Calculated properties

At the WC level, Ga₂MgSrZn in No. 119 shows an average volume per atom of 21.6 Å³/atom.